DFT results

Calculations on NbSe (space group P4/nmm) with SevenNet-0 (machine-learned potential) (remark: doubtful: it relaxed to a cell whose proportions differ from the given one's by over 8%) yield a mean atomic volume of 22 A^3/atom.

With TM, we obtain for CrTi2NbN4 (space group I-4m2) a net spin moment of 0.3 μB per atom.

With rVV10, we obtain for C6F4I2 (space group P21/c) a conduction-band effective mass of 0.63 m_e.

With PBEsol, we obtain for Na2FeC5N6H4O3 (space group Pnnm) a first-shell Na bond distance (max.) of 2.526 Å.

Calculations on Ga3B3As4Bi2 (space group P3m1) with PET-OMAD-S (machine-learned potential) yield a mean atomic volume of 20 A^3/atom.

With PBEsol, we obtain for Ti3TaCo4Al4 (space group Pmm2) (+1% biaxial strain in the (001) plane) a mean atomic volume of 14 A^3/atom.

With r2SCAN, we obtain for W4Pd5Pt3 (space group C2) an electronic DOS in a window of about ±0.4 eV centered on the Fermi energy of 0.513 states/eV per atom.

With N12, we obtain for Fe5Ir (space group Cmmm) a mean atomic volume of 12 A^3/atom.